[r2SCAN on r2SCAN+rVV10 geometries] bare α-Al2O3(0001), surface Al atom (bonded to 3 O, and to N of the adsorbate; 0.4 Å above the adsorbate-free surface's top heavy atom) beside intact adsorbed NH, coverage 0.73 per nm²: Bader charge of Al (ground state) = 2.44 e, Bader charge of Al (with the core hole, counting its charge) = 2.85 e
[r2SCAN] AlN, vacancy–Li complex (Va_N–Li_Al), charge -1, atom: Al with 3 N at 1.89 to 1.90 Å, 1.9 Å from the defect (remark: the vacancy's electrons may be shared out unevenly): Bader charge of Al (ground state) = 1.81 e, change in the Bader charge of Al (from the perfect crystal) = -0.59 e
[r2SCAN on r2SCAN+rVV10 geometries] bare Al(111), surface Al atom (bonded to 8 Al, and to Co of the adsorbate; 0.2 Å above the adsorbate-free surface's top heavy atom) beside the adsorbed product of the step CoCp2 → Co(C5H5)* + C5H5*, coverage 0.91 per nm² (remark: the product may have lower forms): Bader charge of Al (ground state) = 0.54 e, Bader charge of Al (with the core hole, counting its charge) = -0.83 e